## YZrRu6B4 [Pmmm]
r²SCAN results
second-order elastic constant C44: 91.2 GPa
second-order elastic constant C55: 127 GPa
second-order elastic constant C66: 124 GPa

## Y2Ir3Ge5 [Ibam]
r²SCAN results
second-order elastic constant C11: 235 GPa
second-order elastic constant C12: 123 GPa
second-order elastic constant C13: 118 GPa
second-order elastic constant C22: 257 GPa
second-order elastic constant C23: 109 GPa
second-order elastic constant C33: 196 GPa